RPBE//rev-vdW-DF2 gives the reaction HCOOH* → HCO* + OH* on Ir(111) precovered with 1.9 (MeCp) per nm² (1.61 nm² cell) (remark: not checked against measurements) a reaction energy (each species adsorbed separately) of 0.16 eV.